crystal  system  functional  remark  passivation reaction energy (negative if exothermic) exchanging atoms with O2 molecules and N2 molecules at a Fermi level at mid-gap of GaN [eV]
O substituted for the threefold-coordinated N of a dangling bond backed by three Ga, near the Al2O3/GaN(0001) interface  d = 1.3 Å into GaN, interface 2: N-polar GaN(000-1)/Al2O3  HSE06  one site in one model; not checked against measurements  -4.29